Simulation summary

SrFeGaO4 (P2/m) | r2SCAN+U+rVV10 | density ρ: 5.14 g/cm³ | energy relative to the most stable decomposition products: 142 meV per atom
Cl6MnRa2 (P-3m1) | r2SCAN+U | density ρ: 4.96 g/cm³
Ga2Np (P6/mmm) | r2SCAN | density ρ: 9.59 g/cm³ | energy relative to the most stable decomposition products: -72 meV per atom | cohesive energy (E_coh): 3.89 eV per atom | electronic density of states at the Fermi level N(EF): 0.43 per eV per atom
KMn2NaO4 (C2/m) | r2SCAN+rVV10 | density ρ: 4.22 g/cm³ | energy relative to the most stable decomposition products: 13 meV per atom | cohesive energy (E_coh): 4.61 eV per atom
Br4Cl2PtSn (P1) | rev-vdW-DF2 | density ρ: 5.00 g/cm³ | energy relative to the most stable decomposition products: 37 meV per atom
Fe5O8Zn (P222_1) | r2SCAN+U | density ρ: 5.25 g/cm³ | energy relative to the most stable decomposition products: 5 meV per atom
CeOs2B2 (Fddd) | r2SCAN | density ρ: 12.07 g/cm³ | energy relative to the most stable decomposition products: -59 meV per atom | cohesive energy (E_coh): 7.05 eV per atom | electronic density of states at the Fermi level N(EF): 0.79 per eV per atom
Cl16Ti6Y (P2/m) | r2SCAN+rVV10 | density ρ: 2.95 g/cm³ | energy relative to the most stable decomposition products: 25 meV per atom | cohesive energy (E_coh): 4.41 eV per atom | electronic density of states at the Fermi level N(EF): 0.28 per eV per atom
FeMnSi2 (P2_1) | r2SCAN | density ρ: 6.11 g/cm³ | energy relative to the most stable decomposition products: 37 meV per atom | cohesive energy (E_coh): 4.60 eV per atom | electronic density of states at the Fermi level N(EF): 0.50 per eV per atom
FeMnO5V (C2/c) | r2SCAN+U | density ρ: 4.03 g/cm³ | energy relative to the most stable decomposition products: 51 meV per atom
LaPdSi3 (I4mm) | r2SCAN | density ρ: 5.95 g/cm³ | energy relative to the most stable decomposition products: 5 meV per atom | cohesive energy (E_coh): 5.13 eV per atom | electronic density of states at the Fermi level N(EF): 0.25 per eV per atom
magnesite (CMgO3) (R-3c) | r2SCAN+rVV10 | density ρ: 3.05 g/cm³ | energy relative to the most stable decomposition products: -178 meV per atom | cohesive energy (E_coh): 5.87 eV per atom [measured: density 3 g/cm³ (magnesite, specific gravity), cohesive energy 2707.7 kJ/mol (298.15 K, atomisation enthalpy at 298 K)]